compound	system	theory	remark	result
substrate-free HfO2 film 8 cation layers thick, cut parallel to the (110) plane of the monoclinic P21/c crystal	with 2 adsorbed H2O per face in a 38 Å² surface unit cell	LDA on r²SCAN+rVV10 geometries	not checked against measurements; sensitive to the arrangement of H	magnitude of the difference between its faces' vacuum levels 0.01 eV
a free-standing (11-20) film of 10 cation layers cut from wurtzite (P63mc) GaN	with 1 NH3 taken up on each face per 29 Å² cell	r²SCAN on r²SCAN+rVV10 geometries	not checked against measurements; sensitive to the arrangement of H	magnitude of the difference between its faces' vacuum levels 0.00 eV
a free-standing (010) film of 6 cation layers cut from monoclinic (P21/c) Hf0.5Zr0.5O2	Hf and Zr in alternate planes, with 1 H2O taken up on each face per 27 Å² cell	r²SCAN+rVV10	not checked against measurements; sensitive to the arrangement of H	magnitude of the difference between its faces' vacuum levels 0.23 eV; change in ionisation energy from the bare film (from the bulk band edge, mean of both faces) -1.18 eV
a free-standing (111) film of 5 cation layers cut from monoclinic (P21/c) ZrO2	with 4 HF taken up on each face per 49 Å² cell	r²SCAN on r²SCAN+rVV10 geometries	not checked against measurements; sensitive to the arrangement of H	magnitude of the difference between its faces' vacuum levels 0.00 eV
a free-standing (110) film of 4 cation layers cut from rutile (P42/mnm) TiO2	2×1 cell, with 1 H2O taken up on each face per 38 Å² cell	r²SCAN on r²SCAN+rVV10 geometries	not checked against measurements; sensitive to the arrangement of H	magnitude of the difference between its faces' vacuum levels 0.01 eV
cubic MgO (110) slab model (rock salt, Fm-3m, 10 cation layers, no substrate)	(2×2) surface cell of 50 Å², 5 H2O adsorbed per side	r²SCAN+rVV10	not checked against measurements; some molecules are loosely bound and turn easily; sensitive to the arrangement of H	magnitude of the difference between its faces' vacuum levels 0.00 eV; change in ionisation energy from the bare film (from the bulk band edge, mean of both faces) 0.90 eV
a free-standing (11-20) film of 10 cation layers cut from wurtzite (P63mc) AlN	with 1 NH3 taken up on each face per 27 Å² cell	r²SCAN+rVV10	not checked against measurements; sensitive to the arrangement of H	magnitude of the difference between its faces' vacuum levels 0.00 eV; change in ionisation energy from the bare film (from the bulk band edge, mean of both faces) -0.28 eV
free-standing θ-Al2O3(001) slab (C2/m) with 6 cation layers	indexed with a = 11.8 Å, b = 2.9 Å, c = 5.6 Å, (2×1) slab, each surface with 1 adsorbed NH3 per 34 Å²	r²SCAN on r²SCAN+rVV10 geometries	not checked against measurements; sensitive to the arrangement of H	magnitude of the difference between its faces' vacuum levels 0.00 eV